Q: What does DD-PBE0 on HSE06 geometries give for a Mg<sub>C</sub>-V<sub>C</sub> pair in cubic diamond (C) (charge -1, spin 3/2, about C2h symmetry, nucleus: C with 3 C at 1.50 to 1.51 Å and 1 Mg at 2.06 Å, 2.77 Å from the atom with the most spin, mean of 2 alike) (remark: the ground state is unsure)?
A: The isotropic HFCC for ¹³C is 27.5 MHz, the dipolar part of the ¹³C hyperfine interaction, (A∥ − A<sub>iso</sub>)/2 is 9.13 MHz and the Voronoi atomic spin population ρ is 0.238 electrons.

Q: What does DD-PBE0 on HSE06 geometries give for Co<sub>Si</sub> in beta-SiC (3C polytype, charge -1, spin 2, about D2d symmetry, nucleus: C with 4 Si at 1.87 to 1.89 Å, 4.77 Å from the atom with the most spin, mean of 8 alike)?
A: The isotropic HFCC for ¹³C is 2.64 MHz, the dipolar part of the ¹³C hyperfine interaction, (A∥ − A<sub>iso</sub>)/2 is 0.53 MHz and the Voronoi atomic spin population ρ is 0.016 electrons.

Task: estimate the HSE06 hybrid DFT result for a C<sub>O</sub>-Mg<sub>Hf</sub> pair in monoclinic HfO<sub>2</sub> (space group P2<sub>1</sub>/c, #14) (charge 0, spin 1, on the O site with 3 Hf at a mean 2.08 Å, about C1 symmetry, nucleus: C with 1 O at 1.33 Å, 3 Hf at 2.34 to 2.74 Å and 1 Mg at 2.36 Å, part of the defect and with the most spin) (remark: the ground state is unsure).
Answer: isotropic HFCC for ¹³C 52.0 MHz, dipolar part of the ¹³C hyperfine interaction, (A∥ − A<sub>iso</sub>)/2 -31.7 MHz, Voronoi atomic spin population ρ 1.236 electrons, atomic s spin population ρ<sub>s</sub> (PAW sphere) 0.036 electrons and p-orbital spin population in the atom's PAW sphere 0.627 electrons